First-principles data

Formula  Space group  System  Theory  Remark  Result
niobium nitride  P-6m2  indium diffusing by the vacancy mechanism, on N's site, paired with a vacancy of N  RPBE on r2SCAN geometries  not checked against measurements; activation energies built on it missed their lab check  in-plane migration barrier, (001) plane 2.99 eV; Em (3D), upper bound 3.97 eV; E_saddle,max (solute hops) − E_min (solute–vacancy pair) 1.86 eV
Ni2Al3  P-3m1  Ag migration by the vacancy mechanism, on Al's site, paired with a vacancy of Al  RPBE on r2SCAN geometries  not checked against measurements; an upper bound; activation energies built on it missed their lab check  in-plane migration barrier, (001) plane 0.87 eV; Em (3D), upper bound 1.53 eV; E_saddle,max (solute hops) − E_min (solute–vacancy pair) 0.73 eV
diffusion of the O self-interstitial along the (110) twin boundary in monoclinic ZrO2  -  charge 0  DD-PBE0  the same calculation in r2SCAN missed its lab check  diffusion barrier along [001] 1.63 eV; in-plane diffusion barrier ⊥ [001] 1.85 eV; migration barrier along the easiest direction, referenced to bulk 0.40 eV; migration barrier in the easiest direction minus the bulk's, plus the segregation energy -0.01 eV
diffusion of the pair of substitutional Cu and a vacancy on Ti sites along the Σ5 (210)[001] symmetric tilt grain boundary in rock-salt TiN  -  -  r2SCAN  not checked against measurements  diffusion barrier along [001] 2.83 eV
tantalum nitride  P-62m  lanthanum diffusing by the vacancy mechanism, on Ta's site, paired with a vacancy of Ta  optB86b-vdW on r2SCAN geometries  not checked against measurements; a structure wasn't relaxed in its final electronic state; activation energies built on it missed their lab check  diffusion barrier along [001] 5.31 eV; Em (3D), upper bound 5.66 eV; E_saddle,max (solute hops) − E_min (solute–vacancy pair) 4.71 eV
diffusion of the pair of substitutional As and a vacancy on Si sites in bulk tetragonal MoSi2  -  -  RPBE  the same calculation in r2SCAN missed its lab check  migration energy 0.83 eV
diffusion of the Si self-interstitial along the coincidence interface of B20 CoSi(001) with N-terminated TiN(111)  -  matched at 6:15 surface cells, rotated by 0°, TiN strained by 1.5% and -2.4%  PBEsol  the same calculation in r2SCAN missed its lab check; an idealized interface; the defect's lowest form includes an antisite, and might come apart; not relaxed in its magnetic state; the interface was relaxed in a higher electronic state  diffusion barrier along [100] 1.19 eV
nickel monosilicide  Pnma  chromium interstitial migration, axes b < a < c  RPBE on r2SCAN geometries  not checked against measurements  in-plane migration barrier, (100) plane 2.42 eV; Em (3D), upper bound 2.68 eV; transition-state solution energy of Cr, highest saddle, vs. elemental bulk Cr 4.12 eV; energy cost of the true interstitial over the most stable form, where it replaces a host atom on its site 1.45 eV; interstitial migration energy Em along a path that never takes a substitutional site 0.97 eV
titanium disilicide  Cmcm  palladium diffusing by the vacancy mechanism, on Si's site, paired with a vacancy of Si, axes a < c < b  optB86b-vdW on r2SCAN geometries  not checked against measurements; activation energies built on it missed their lab check  in-plane migration barrier, (010) plane 1.04 eV; Em (3D), upper bound 2.36 eV; E_saddle,max (solute hops) − E_min (solute–vacancy pair) 1.04 eV
molybdenum monocarbide  P-6m2  lithium interstitial migration  optB86b-vdW on r2SCAN geometries  not checked against measurements  in-plane migration barrier, (001) plane 3.68 eV; Em (3D), upper bound 4.53 eV; transition-state solution energy of Li, highest saddle, vs. elemental bulk Li 6.05 eV
Σ3 (112)[1-10] symmetric tilt grain-boundary diffusion of the substitutional Ta–vacancy pair, vacancy on Ni sites, in CsCl-type NiAl  -  -  PBEsol  not checked against measurements; a path might leave an antisite behind; a lower path may exist  diffusion barrier along [1-10] 2.75 eV; diffusion barrier along [11-1] 2.91 eV; migration barrier along the easiest direction, referenced to bulk 0.12 eV; migration barrier in the easiest direction minus the bulk's, plus the segregation energy -0.79 eV
MgO  Fm-3m  Sn migration by the interstitial mechanism, path: the lowest for long-range travel, charge +2  r2SCAN  not checked against measurements  migration barrier 1.75 eV; migration volume ΔVm = ∂Em/∂P 5.0 Å^3; strain derivative of the migration barrier for biaxial strain in the (001) plane (tensile positive), minimum over orientations -270 meV/%; dE_m/dε for in-plane biaxial strain, (001) plane (ε > 0 in tension, max. over orientations) 27 meV/%; (∂Em/∂ε)_min over orientations, uniaxial stress along [110], tension positive -195 meV/%; upper limit over orientations of the slope of hopping barrier versus tensile strain, uniaxial loading along [110] 13 meV/%
molybdenum phosphide  P-6m2  nickel diffusing by the vacancy mechanism, on Mo's site, paired with a vacancy of Mo  optB86b-vdW on r2SCAN geometries  not checked against measurements; activation energies built on it missed their lab check  in-plane migration barrier, (001) plane 3.68 eV; Em (3D), upper bound 5.16 eV; E_saddle,max (solute hops) − E_min (solute–vacancy pair) 0.57 eV
tantalum diboride  P6/mmm  sodium diffusing by the vacancy mechanism, on Ta's site, paired with a vacancy of Ta  r2SCAN  not checked against measurements; the ideal crystal is unstable in this method; a structure wasn't relaxed in its final electronic state; activation energies built on it missed their lab check  in-plane migration barrier, (001) plane 6.66 eV; Em (3D), upper bound 8.78 eV; E_saddle,max (solute hops) − E_min (solute–vacancy pair) 3.48 eV
Ta2AlC  P63/mmc  La migration by the vacancy mechanism, on Al's site, paired with a vacancy of Al  r2SCAN  not checked against measurements; an upper bound; activation energies built on it missed their lab check  in-plane migration barrier, (001) plane 1.29 eV; E_saddle,max (solute hops) − E_min (solute–vacancy pair) 0.24 eV
sinoite (disilicon dinitride oxide)  -  phosphorus interstitial migration, path: the lowest for long-range travel along one line, charge +1  r2SCAN  not checked against measurements  migration barrier 0.95 eV; migration volume ΔVm = ∂Em/∂P -1.5 Å^3; ∂Em/∂ε_biax in the (001) plane, tensile strain positive 16 meV/%; change in migration barrier per unit tensile strain, uniaxial stress along [100] 20 meV/%